Computed values

1. hafnium(IV) sulfide, two-dimensional crystal, uniaxial ΔL/L_0 = +3% along the in-plane direction orthogonal to a shortest lattice vector: HSE06 hybrid DFT theoretical direct band gap 2.740 eV
2. 4H-Ag (P63/mmc), +1.5% shear strain between [0001] and [11-20]: GGA-PBE mean magnitude of the group velocity on the Fermi surface 13.37 10⁵ m/s, E(ε) − E(0) 0.236 meV per atom, shear stress component 0.268 GPa
3. ordered Ga₀.₅Al₁.₅O₃ (Cm, monoclinic), uniaxially strained by +0.8% along [001]: GGA-PBE CBM effective mass 0.35 m_0
4. Ga (Cmce), +3.6% biaxial strain in the (100) plane: SevenNet-l3i5 (machine-learned potential) E(ε) − E(0) 4.746 meV per atom, average in-plane stress (tensile positive) 0.950 GPa